Q: What does r2SCAN+rVV10 give for a (001)-oriented surface of PbTlF3 (Pnma)?
A: The surface energy is 0.1 J/m2.

Task: estimate the r2SCAN result for the (01-13) surface of Sc3BeB3S (P3m1).
Answer: surface energy 1.7 J/m2

Task: estimate the r2SCAN+rVV10 result for a (100)-oriented surface of NF3 (I-43m).
Answer: surface energy 0.0 J/m2

Task: estimate the r2SCAN result for a (100)-oriented surface of Cs4Al2O6 (C2).
Answer: surface energy 0.1 J/m2